Relaxed structures from a DFT study of these cases:
- W on Zn's site with added H near the interface of amorphous Al2O3 on amorphous InGaZn4O7
- W on Zn's site near the interface of amorphous Al2O3 on amorphous InGaZn4O7

They can include metastable forms and reference structures, such as a clean host or a free molecule. Learned potentials proposed many of the starting structures, and made any amorphous part.

A periodic cell (Al52Ga11In11O155WZn43), relaxed in r2SCAN:
273
Lattice="11 0 0 0 11 0 0 0 25.5228" pbc="T T T"
Al 3.602 1.356 0.037
Zn 3.531 4.383 0.066
Zn 0.528 1.32 0.23
O 5.483 3.885 0.164
O 8.541 7.745 0.175
Al 10.668 4.562 0.354
Zn 2.191 6.989 0.447
Zn 5.062 8.638 0.419
Ga 6.621 0.503 0.527
Zn 10.487 7.885 0.459
O 6.997 9.736 0.597
In 7.545 5.798 0.689
O 3.185 8.856 0.822
Zn 8.587 2.318 1.437
O 5.987 7.191 1.436
O 2.955 5.581 1.451
O 3.907 1.887 1.689
O 10.379 1.539 1.816
O 6.83 1.384 2.124
O 7.7 3.984 2.06
O 10.829 4.453 2.136
O 0.862 7.573 2.054
In 7.722 8.432 2.139
In 5.638 3.194 2.286
Zn 4.435 6.495 2.381
O 8.694 6.58 2.547
Zn 1.333 5.655 2.63
Zn 2.316 8.877 2.691
Zn 10.676 10.88 2.792
Ga 3.008 0.95 3.036
O 9.511 9.328 2.977
O 1.634 10.679 3.003
Zn 0.309 2.757 3.163
O 4.833 4.86 3.342
Zn 10.468 7.639 3.478
In 8.929 4.797 3.626
O 3.77 7.868 3.635
O 6.928 9.559 3.671
O 4.389 10.951 3.74
Zn 6.303 0.568 3.805
O 2.124 2.419 3.808
O 5.336 2.465 4.44
Zn 5.18 9.007 4.409
O 1.886 5.435 4.502
Ga 8.634 10 4.633
O 10.155 3.339 4.686
In 3.379 3.84 4.722
O 0.965 8.369 4.734
O 10.253 0.151 4.771
Zn 5.683 5.838 4.803
O 9.926 6.347 5.052
Zn 2.6 7.24 5.105
O 7.511 5.059 5.212
Zn 1.026 10.333 5.187
O 7.624 0.444 5.325
Zn 4.316 0.71 5.587
O 6.338 7.441 5.574
Zn 9.387 1.634 5.776
In 0.322 4.778 5.849
Ga 8.116 6.871 5.873
O 8.885 8.697 5.932
O 2.48 0.343 6.097
In 6.404 3.343 6.116
O 4.641 4.741 6.103
O 4.919 9.813 6.179
In 10.804 7.936 6.486
O 1.921 3.582 6.722
Zn 6.537 10.833 6.828
Zn 1.445 1.688 6.883
O 3.26 7.685 6.869
O 8.171 2.559 7
O 5.367 1.517 7.097
Zn 5.297 8.157 7.188
O 0.836 9.546 7.234
Zn 2.922 9.66 7.248
O 10.664 1.493 7.509
O 0.583 6.236 7.522
O 8.671 6.812 7.706
Zn 4.679 5.158 7.99
O 6.247 4.06 8.232
Zn 9.649 2.952 8.328
Zn 2.369 6.776 8.29
O 6.656 9.715 8.385
Zn 10.928 10.766 8.394
Zn 4.076 1.149 8.543
Zn 6.865 2.224 8.546
Ga 2.011 3.756 8.6
O 5.605 6.816 8.555
Zn 7.303 5.659 8.736
In 8.264 8.563 8.829
O 3.871 10.244 8.883
Zn 10.339 5.771 8.994
O 2.47 2.047 9.098
O 3.18 5.029 9.237
O 8.843 4.577 9.277
O 0.401 3.97 9.433
O 9.472 10.085 9.602
O 5.585 1.401 9.849
O 8.435 2.03 9.814
O 1.107 10.607 9.947
O 2.444 7.556 10.013
Zn 5.761 10.337 10.062
O 7.611 7.279 10.383
Zn 5.609 7.481 10.356
In 2.857 9.551 10.588
Ga 8.7 0.471 10.734
Ga 8.48 3.624 10.805
O 10.523 6.584 10.803
In 1.467 1.397 10.897
Zn 3.599 5.245 11.197
Ga 5.607 2.47 11.27
Zn 0.529 4.388 11.347
Ga 1.19 7.167 11.273
O 4.824 9.025 11.309
Zn 10.744 9.905 11.259
O 6.779 3.888 11.374
O 7.255 10.6 11.357
O 10.293 0.903 11.603
Zn 8.94 7.366 11.742
O 2.961 0.246 11.895
O 5.075 6.308 11.867
O 4.239 3.508 12.078
O 9.73 3.983 12.055
O 1.173 8.808 12.054
O 1.886 5.677 12.206
O 1.13 2.814 12.303
Zn 6.611 5.417 12.589
O 9.427 9.024 12.669
O 5.377 1.436 12.845
Zn 4.785 7.918 12.981
Zn 7.652 9.81 13.025
O 8.255 1.948 13.083
Ga 10.092 2.23 13.089
Al 3.936 0.398 13.278
O 8.148 6.341 13.459
Zn 9.778 5.287 13.598
Zn 0.047 8.671 13.682
W 4.594 3.136 13.928
O 3.076 7.506 13.912
Al 2.094 6.014 14.032
O 0.225 6.726 14.118
O 6.453 8.466 14.088
Zn 1.554 2.619 14.204
O 5.859 4.51 14.232
O 0.146 1.212 14.26
O 3.37 1.71 14.347
Ga 6.967 1.846 14.349
O 3.014 4.335 14.336
O 4.201 9.983 14.35
O 10.551 3.775 14.451
O 7.138 10.832 14.708
Al 7.666 7.372 14.895
O 1.271 9.661 14.852
Al 2.856 8.886 14.974
Al 5.749 9.832 15.316
Al 0.336 0.046 15.495
O 9.149 7.84 15.78
O 1.718 5.873 15.852
Al 0.14 6.761 15.945
O 7.938 1.857 15.999
O 9.721 10.408 15.987
O 4.611 3.282 16.108
Al 5.915 4.949 16.053
O 4.325 5.765 16.111
Al 8.159 0.163 16.16
O 1.55 3.238 16.237
Al 10.831 3.884 16.155
Al 2.993 4.459 16.206
O 6.828 6.502 16.151
O 5.302 0.187 16.616
O 10.121 5.495 16.615
O 3.193 8.393 16.618
O 6.341 8.945 16.722
O 7.402 4.254 16.928
O 0.917 0.588 16.983
O 0.387 8.176 17.043
Al 9.794 8.951 16.991
Al 4.878 1.833 17.132
O 9.924 3 17.302
Al 1.634 2.009 17.544
Al 3.583 6.508 17.539
Al 8.011 2.657 17.578
Al 8.602 5.393 17.571
Al 6.444 7.501 17.807
O 7.719 10.895 17.846
O 3.312 1.571 17.946
Al 1.936 8.663 17.858
O 3.054 4.747 17.976
Al 6.045 10.257 18.049
O 6.19 2.416 18.219
O 5.099 6.528 18.483
O 7.818 6.643 18.547
O 2.449 7.219 18.672
O 9.543 9.417 18.682
O 2.212 10.078 18.831
O 1.127 2.936 18.951
O 8.825 1.886 19.065
Al 10.23 3.083 19.129
O 9.127 4.561 19.123
O 5.93 8.815 19.103
Al 8.943 0.125 19.28
Al 3.336 0.378 19.278
O 5.096 0.174 19.377
Al 2.514 4.186 19.551
Al 5.755 3.106 19.763
O 3.957 3.101 20.126
O 6.473 4.701 20.089
O 1.118 5.308 20.079
Al 5.205 5.926 20.143
Al 10.018 8.493 20.092
Al 8.175 5.633 20.187
O 0.746 8.418 20.152
O 10.674 0.261 20.281
Al 2.016 6.97 20.373
Al 1.182 10.157 20.446
O 9.344 6.985 20.487
O 3.566 5.577 20.649
Al 5.025 8.638 20.615
O 7.758 10.803 20.591
O 2.447 0.423 20.812
Al 6.116 0.35 20.944
O 10.527 3.04 20.951
O 3.299 8.334 21.009
O 5.927 2.084 21.184
O 5.861 7.161 21.222
Al 0.55 4.385 21.445
Al 10.736 1.439 21.69
O 9.523 9.186 21.657
O 5.29 9.975 21.693
Al 4.265 2.626 21.876
O 2.172 3.771 22.028
O 8.354 5.561 22.047
O 1.822 6.639 22.163
Al 9.021 7.304 22.218
Al 8.41 10.478 22.258
O 0.945 10.068 22.377
O 9.225 1.135 22.54
Al 3.273 5.332 22.537
Al 2.343 0.316 22.615
O 3.967 1.133 22.774
O 4.708 4.093 22.811
Al 2.965 8.066 22.791
O 1.065 1.623 22.929
O 6.826 0.322 22.993
O 10.761 4.818 22.974
O 7.622 7.96 23.018
Al 5.97 7.222 23.124
O 4.205 6.822 23.174
O 10.434 7.496 23.289
O 7.531 3.381 23.396
Al 8.93 4.585 23.364
Al 10.619 9.308 23.41
Al 5.053 10.544 23.422
O 3.249 9.835 23.508
Al 7.884 1.665 23.566
Al 0.812 6.352 23.691
Al 1.633 3.259 23.778
O 8.963 9.95 23.917
Al 6.021 4.218 24.017
O 2.257 5.077 24.09
O 5.739 8.86 24.126
O 6.538 5.876 24.216
O 1.934 7.853 24.262
Al 7.692 8.894 24.584
O 3.034 2.738 24.72
Al 2.109 9.565 25.049
O 5.03 0.407 25.095
O 0.393 3.149 25.107
O 9.055 4.711 25.139
O 0.287 9.528 25.113
O 7.987 1.478 25.286
O 0.314 6.13 25.43
O 2.156 0.334 25.462

A periodic cell (Al52Ga11In11O155WZn43, charge +2), relaxed in r2SCAN:
273
Lattice="11 0 0 0 11 0 0 0 25.5228" pbc="T T T"
O 2.164 0.329 0.007
Al 3.603 1.36 0.068
Zn 3.55 4.394 0.056
Zn 0.533 1.324 0.215
O 5.509 3.907 0.176
O 8.542 7.742 0.185
Al 10.671 4.57 0.365
Zn 2.22 6.978 0.418
Zn 10.499 7.898 0.423
Zn 5.077 8.645 0.408
Ga 6.629 0.502 0.525
O 6.988 9.732 0.602
In 7.54 5.805 0.669
O 3.201 8.85 0.818
Zn 8.605 2.318 1.422
O 6.011 7.19 1.442
O 2.977 5.587 1.454
O 3.916 1.896 1.726
O 10.402 1.556 1.84
O 6.852 1.38 2.13
O 7.742 3.993 2.074
O 0.878 7.584 2.056
In 7.735 8.443 2.134
O 10.838 4.462 2.16
In 5.681 3.195 2.269
Zn 4.452 6.51 2.373
Zn 1.349 5.681 2.604
O 8.732 6.615 2.607
Zn 2.339 8.875 2.661
Zn 10.695 10.89 2.793
O 9.523 9.357 2.967
O 1.652 10.669 3.047
Ga 3.027 0.94 3.062
Zn 0.331 2.762 3.167
O 4.876 4.87 3.324
Zn 10.459 7.643 3.453
In 8.957 4.802 3.638
O 3.792 7.88 3.634
O 6.939 9.566 3.672
Zn 6.311 0.584 3.822
O 4.401 10.962 3.798
O 2.133 2.397 3.877
O 5.392 2.486 4.428
Zn 5.215 8.993 4.424
O 1.948 5.422 4.47
Ga 8.642 9.999 4.619
O 10.206 3.347 4.729
In 3.452 3.832 4.652
O 0.956 8.33 4.742
O 10.275 0.15 4.795
Zn 5.721 5.801 4.808
O 9.965 6.291 5.078
Zn 2.623 7.251 5.086
O 7.545 5.03 5.244
Zn 1.04 10.28 5.163
O 7.64 0.431 5.35
O 6.349 7.407 5.583
Zn 4.325 0.634 5.654
Zn 9.386 1.599 5.82
In 0.394 4.795 5.79
Ga 8.127 6.854 5.879
O 8.909 8.649 5.857
O 2.469 0.281 6.122
O 4.644 4.708 6.097
In 6.417 3.298 6.151
O 4.98 9.78 6.208
In 10.796 7.902 6.485
Zn 1.409 1.689 6.706
O 1.863 3.564 6.747
O 3.262 7.684 6.858
Zn 6.577 10.814 6.879
O 5.369 1.496 7.114
O 8.181 2.509 7.063
Zn 5.302 8.128 7.197
O 0.824 9.483 7.275
Zn 2.9 9.633 7.309
O 10.704 1.502 7.527
O 0.622 6.181 7.457
O 8.716 6.836 7.709
Zn 4.681 5.134 7.981
O 6.246 4.04 8.237
Zn 2.379 6.763 8.275
Zn 9.672 2.912 8.4
O 6.727 9.708 8.447
Zn 10.986 10.775 8.397
Zn 4.119 1.156 8.598
Zn 6.926 2.251 8.637
Ga 1.99 3.714 8.615
O 5.615 6.789 8.552
Zn 7.308 5.641 8.752
Zn 10.326 5.756 8.927
In 8.296 8.508 8.936
O 3.905 10.247 8.889
O 2.554 2.084 9.215
O 8.843 4.548 9.241
O 3.152 5.025 9.186
O 0.393 3.976 9.459
O 9.475 10.106 9.562
O 5.651 1.402 9.916
O 8.534 2.084 9.938
O 2.608 7.537 10.002
O 1.162 10.588 9.958
Zn 5.819 10.337 10.102
O 10.582 7.072 10.348
O 7.602 7.189 10.415
Zn 5.601 7.415 10.371
In 2.937 9.551 10.615
Ga 8.729 0.445 10.73
In 1.539 1.353 10.927
Ga 8.493 3.724 10.901
Zn 3.552 5.275 11.143
Ga 1.22 7.21 11.139
Zn 10.742 9.724 11.159
Ga 5.56 2.533 11.303
O 4.899 9 11.319
O 6.744 3.94 11.37
Zn 0.462 4.416 11.368
O 7.275 10.669 11.463
O 10.301 0.66 11.689
Zn 9.058 6.989 11.679
O 3.166 0.324 11.847
O 9.618 4.835 11.853
O 5.032 6.264 11.905
O 4.103 3.482 12.008
O 1.261 8.801 12.039
O 1.791 5.711 12.138
O 0.851 2.751 12.279
O 9.448 8.776 12.561
Zn 6.581 5.407 12.664
O 8.419 2.289 12.88
Zn 7.683 9.504 12.898
Zn 4.753 7.892 12.984
O 5.526 1.627 13.132
Ga 10.219 1.983 13.073
Al 3.991 0.466 13.336
O 8.052 6.298 13.589
Zn 0.062 8.645 13.63
Zn 9.677 5.26 13.772
W 4.403 3.313 13.926
O 3.052 7.514 13.907
Al 1.986 6.08 14.022
Ga 7.222 1.664 14.067
O 0.186 6.712 14.143
O 6.424 8.447 14.092
O 3.244 1.779 14.225
Zn 1.467 2.649 14.244
O 0.175 1.127 14.342
O 5.939 4.302 14.293
O 2.819 4.409 14.299
O 10.507 3.688 14.409
O 4.207 10.013 14.354
O 7.218 10.798 14.582
O 1.252 9.608 14.865
Al 7.62 7.364 14.966
Al 2.86 8.885 14.987
Al 5.787 9.836 15.275
Al 0.328 10.957 15.572
O 7.804 1.864 15.845
O 9.132 7.786 15.833
O 1.7 5.943 15.889
Al 0.091 6.767 15.982
O 9.675 10.38 15.996
Al 8.119 0.158 16.133
O 4.514 3.243 16.069
Al 10.736 3.809 16.135
Al 5.887 4.917 16.095
O 4.282 5.713 16.082
Al 2.887 4.485 16.221
O 6.722 6.509 16.176
O 1.473 3.237 16.251
O 5.333 0.203 16.554
O 10.086 5.437 16.576
O 3.202 8.398 16.629
O 6.489 9.007 16.689
O 7.387 4.245 16.938
O 0.871 0.562 17.042
Al 9.742 8.934 17.03
Al 4.824 1.826 17.116
O 0.35 8.188 17.078
O 9.824 2.921 17.275
Al 7.945 2.604 17.539
Al 3.562 6.509 17.519
Al 1.59 1.999 17.566
Al 8.594 5.374 17.591
O 7.708 0.038 17.836
Al 6.435 7.515 17.799
O 3.273 1.552 17.931
Al 1.922 8.657 17.875
O 3.023 4.747 17.976
Al 6.061 10.3 18.034
O 6.137 2.431 18.177
O 5.085 6.527 18.456
O 7.812 6.65 18.529
O 2.44 7.211 18.672
O 9.468 9.444 18.697
O 2.22 10.073 18.839
O 1.072 2.952 18.942
O 5.885 8.835 19.046
O 8.752 1.939 19.115
Al 10.182 3.086 19.147
O 9.159 4.597 19.129
Al 8.933 0.173 19.304
Al 3.33 0.381 19.282
O 5.097 0.2 19.351
Al 2.498 4.2 19.557
Al 5.742 3.116 19.745
O 3.94 3.105 20.112
O 6.468 4.711 20.071
O 1.109 5.314 20.094
Al 5.197 5.937 20.125
O 0.722 8.432 20.131
Al 9.992 8.524 20.098
Al 8.171 5.647 20.191
O 10.658 0.281 20.271
Al 1.999 6.978 20.374
Al 1.173 10.167 20.44
O 9.309 7.019 20.489
O 3.563 5.582 20.647
Al 5.005 8.656 20.592
O 7.742 10.799 20.593
O 2.431 0.448 20.805
Al 6.108 0.368 20.942
O 10.514 3.043 20.97
O 3.282 8.348 21.003
O 5.916 2.1 21.17
O 5.855 7.184 21.195
Al 0.545 4.383 21.455
Al 10.732 1.442 21.703
O 9.528 9.207 21.675
O 5.271 9.992 21.676
Al 4.253 2.64 21.868
O 2.173 3.772 22.038
O 8.364 5.561 22.05
O 1.817 6.65 22.166
Al 9.02 7.307 22.225
Al 8.394 10.481 22.265
O 0.941 10.083 22.364
O 9.219 1.131 22.544
Al 3.274 5.343 22.534
Al 2.341 0.328 22.604
O 3.962 1.146 22.771
O 4.705 4.1 22.816
Al 2.958 8.08 22.785
O 6.812 0.336 22.992
O 1.061 1.626 22.953
O 10.769 4.822 22.991
O 7.618 7.966 23.015
Al 5.963 7.237 23.106
O 4.203 6.837 23.164
O 10.429 7.505 23.304
O 7.536 3.388 23.404
Al 8.94 4.584 23.366
Al 10.61 9.325 23.398
Al 5.045 10.565 23.416
O 3.239 9.854 23.514
Al 7.881 1.671 23.565
Al 0.81 6.359 23.691
Al 1.639 3.266 23.791
O 8.95 9.956 23.929
Al 6.026 4.228 24.008
O 2.267 5.087 24.099
O 5.737 8.876 24.116
O 6.531 5.89 24.21
O 1.932 7.865 24.263
Al 7.687 8.893 24.583
O 3.033 2.739 24.748
O 5.031 0.421 25.106
O 0.396 3.157 25.127
O 0.288 9.551 25.105
Al 2.113 9.575 25.051
O 9.057 4.717 25.15
O 7.995 1.48 25.289
O 0.323 6.135 25.442

A periodic cell (Al52Ga11In11O155WZn43, charge +2), relaxed in r2SCAN:
273
Lattice="11 0 0 0 11 0 0 0 25.5228" pbc="T T T"
O 2.178 0.325 0.028
Al 3.617 1.358 0.066
Zn 3.557 4.395 0.056
Zn 0.543 1.32 0.205
O 5.522 3.914 0.178
O 8.549 7.733 0.189
Al 10.681 4.569 0.366
Zn 2.229 6.973 0.414
Zn 10.508 7.9 0.414
Zn 5.087 8.65 0.399
Ga 6.65 0.505 0.521
O 7.005 9.734 0.594
In 7.542 5.804 0.655
O 3.213 8.845 0.822
Zn 8.615 2.334 1.416
O 6.017 7.189 1.442
O 2.974 5.584 1.461
O 3.927 1.902 1.724
O 10.41 1.57 1.836
O 6.864 1.388 2.127
O 7.754 4.012 2.077
O 0.88 7.591 2.061
In 7.736 8.445 2.126
O 10.836 4.47 2.165
In 5.693 3.206 2.259
Zn 4.446 6.525 2.362
Zn 1.341 5.695 2.606
O 8.753 6.643 2.646
Zn 2.336 8.885 2.654
Zn 10.691 10.9 2.779
O 9.514 9.38 2.944
Ga 3.017 0.949 3.044
O 1.643 10.674 3.052
Zn 0.327 2.771 3.167
O 4.877 4.887 3.312
Zn 10.447 7.663 3.453
O 3.779 7.881 3.638
In 8.96 4.817 3.651
O 6.92 9.574 3.652
Zn 6.287 0.602 3.818
O 4.382 10.978 3.8
O 2.135 2.411 3.856
O 5.41 2.513 4.391
Zn 5.216 8.982 4.42
O 1.938 5.42 4.476
In 3.453 3.839 4.615
Ga 8.62 10.009 4.592
O 10.2 3.346 4.731
O 10.249 0.158 4.782
Zn 5.7 5.812 4.806
O 0.924 8.324 4.753
O 9.966 6.257 5.114
Zn 2.601 7.26 5.086
O 7.527 5.048 5.243
Zn 0.992 10.277 5.173
O 7.619 0.43 5.342
O 6.318 7.414 5.59
Zn 4.265 0.592 5.656
Zn 9.373 1.601 5.812
In 0.394 4.783 5.803
O 8.899 8.628 5.786
Ga 8.097 6.864 5.885
O 2.416 0.264 6.148
In 6.391 3.305 6.133
O 4.615 4.708 6.086
O 4.955 9.774 6.191
In 10.755 7.871 6.494
Zn 1.417 1.671 6.836
O 1.827 3.559 6.779
O 3.22 7.683 6.869
Zn 6.541 10.821 6.857
O 8.152 2.51 7.041
O 5.311 1.502 7.068
Zn 5.273 8.151 7.211
O 0.752 9.473 7.272
Zn 2.818 9.611 7.332
O 10.656 1.498 7.532
O 0.597 6.164 7.487
O 8.703 6.894 7.715
Zn 4.663 5.139 7.974
O 6.237 4.056 8.211
Zn 2.355 6.749 8.291
Zn 9.642 2.913 8.396
O 6.669 9.691 8.413
Zn 10.908 10.76 8.397
O 5.589 6.796 8.546
Zn 4.066 1.15 8.567
Zn 6.911 2.262 8.605
Ga 1.968 3.723 8.647
Zn 7.291 5.662 8.764
O 3.846 10.244 8.88
Zn 10.317 5.767 8.983
In 8.248 8.535 8.981
O 2.465 2.043 9.175
O 8.831 4.553 9.21
O 3.157 5.01 9.205
O 0.374 3.978 9.489
O 9.428 10.127 9.578
O 5.617 1.411 9.829
O 8.493 2.089 9.928
O 1.085 10.577 9.943
O 2.539 7.534 10.006
Zn 5.771 10.345 10.08
O 10.53 7.05 10.431
O 7.569 7.174 10.415
Zn 5.554 7.461 10.352
In 2.861 9.553 10.612
Ga 8.696 0.478 10.777
In 1.409 1.346 10.934
Ga 8.486 3.728 10.878
Ga 5.569 2.52 11.233
Zn 3.561 5.268 11.179
Ga 1.187 7.196 11.189
Zn 10.698 9.757 11.2
O 6.737 3.944 11.326
O 4.835 9.037 11.304
Zn 0.458 4.397 11.409
O 7.257 10.598 11.385
O 10.273 0.741 11.706
Zn 8.994 7.099 11.742
O 2.975 0.282 11.877
O 9.611 4.751 11.872
O 5.027 6.314 11.867
O 4.181 3.514 12.045
O 1.221 8.802 12.048
O 1.806 5.685 12.15
O 0.866 2.76 12.324
Zn 6.584 5.455 12.589
O 9.423 8.874 12.605
O 5.395 1.48 12.815
O 8.317 2.191 13.002
Zn 4.769 7.925 12.99
Zn 7.674 9.677 12.99
Ga 10.142 2.046 13.193
Al 3.957 0.405 13.265
O 8.068 6.345 13.534
Zn 0.046 8.653 13.66
Zn 9.677 5.276 13.764
W 4.587 3.154 13.905
O 3.061 7.489 13.894
Al 2.046 6.021 14.015
O 0.2 6.709 14.118
O 6.432 8.48 14.085
Zn 1.573 2.616 14.217
O 5.833 4.512 14.213
O 0.233 1.143 14.335
O 3.371 1.711 14.314
Ga 7.019 1.867 14.295
O 2.957 4.319 14.3
O 4.201 9.982 14.33
O 10.471 3.688 14.416
O 7.172 10.857 14.637
Al 7.621 7.39 14.943
O 1.266 9.603 14.868
Al 2.864 8.861 14.976
Al 5.77 9.863 15.29
Al 0.36 10.969 15.569
O 1.696 5.863 15.836
O 9.129 7.813 15.806
O 7.97 1.859 15.948
Al 0.125 6.753 15.952
O 9.715 10.375 15.984
Al 8.161 0.156 16.139
O 4.597 3.276 16.072
Al 10.793 3.834 16.127
Al 5.892 4.944 16.063
O 4.295 5.749 16.087
O 1.521 3.22 16.223
Al 2.959 4.463 16.19
O 6.764 6.511 16.168
O 5.324 0.2 16.58
O 10.096 5.456 16.556
O 3.196 8.373 16.62
O 6.412 8.977 16.692
O 7.404 4.249 16.904
O 0.903 0.555 17.049
Al 9.77 8.927 17.014
Al 4.871 1.837 17.116
O 0.371 8.16 17.062
O 9.914 2.971 17.305
Al 3.586 6.499 17.534
Al 1.62 2.001 17.552
Al 8.008 2.638 17.561
Al 8.602 5.384 17.567
Al 6.444 7.508 17.799
O 7.727 10.944 17.837
O 3.307 1.568 17.925
Al 1.935 8.646 17.87
O 3.046 4.737 17.959
Al 6.063 10.274 18.031
O 6.184 2.429 18.193
O 5.105 6.517 18.469
O 7.827 6.648 18.53
O 2.455 7.202 18.674
O 9.524 9.426 18.692
O 2.242 10.061 18.836
O 1.123 2.942 18.95
O 8.808 1.907 19.087
Al 10.225 3.087 19.139
O 9.149 4.577 19.115
O 5.909 8.823 19.069
Al 8.95 0.143 19.285
Al 3.346 0.381 19.266
O 5.11 0.189 19.352
Al 2.516 4.185 19.537
Al 5.764 3.112 19.751
O 3.963 3.108 20.116
O 6.485 4.707 20.085
O 1.131 5.303 20.091
Al 5.214 5.931 20.136
O 0.75 8.42 20.141
Al 10.021 8.508 20.097
Al 8.186 5.64 20.182
O 10.683 0.264 20.279
Al 2.022 6.967 20.376
Al 1.197 10.158 20.435
O 9.337 7.003 20.489
Al 5.023 8.651 20.601
O 7.765 10.798 20.594
O 3.578 5.581 20.653
O 2.456 0.441 20.8
Al 6.123 0.358 20.919
O 10.537 3.039 20.964
O 3.301 8.342 21.011
O 5.933 2.088 21.175
O 5.867 7.178 21.21
Al 0.569 4.376 21.455
Al 10.749 1.435 21.695
O 9.545 9.193 21.675
O 5.291 9.992 21.68
Al 4.269 2.633 21.867
O 8.379 5.556 22.049
O 2.19 3.766 22.05
O 1.83 6.641 22.17
Al 9.034 7.3 22.222
Al 8.414 10.478 22.262
O 0.967 10.068 22.367
O 9.239 1.129 22.545
Al 3.287 5.339 22.536
Al 2.36 0.321 22.598
O 3.976 1.145 22.78
O 4.718 4.093 22.82
Al 2.972 8.076 22.788
O 6.835 0.327 23.009
O 1.075 1.615 22.956
O 10.786 4.812 22.993
O 7.635 7.956 23.019
Al 5.976 7.233 23.107
O 4.214 6.832 23.177
O 10.441 7.497 23.309
O 7.551 3.383 23.407
Al 8.956 4.579 23.363
Al 10.629 9.318 23.392
Al 5.066 10.568 23.414
O 3.258 9.853 23.523
Al 7.9 1.666 23.564
Al 0.822 6.352 23.691
Al 1.65 3.261 23.791
O 8.972 9.948 23.927
Al 6.04 4.222 24.004
O 2.279 5.086 24.107
O 5.754 8.872 24.116
O 6.542 5.884 24.211
O 1.942 7.865 24.265
Al 7.702 8.891 24.577
O 3.043 2.738 24.754
O 5.046 0.419 25.112
O 0.407 3.156 25.131
O 0.302 9.552 25.106
Al 2.127 9.575 25.05
O 9.068 4.714 25.151
O 8.017 1.483 25.291
O 0.333 6.134 25.447
